Calculated properties

1. alpha-quartz SiO$_2$ (P3$_2$21), Si interstitial, defect charge +3, electron spin 1/2, point symmetry ~C1: HSE (remark: this charge is never the stable one) net unpaired spin on all oxygen atoms combined 0.35 electrons, net unpaired spin on all silicon atoms combined 0.65 electrons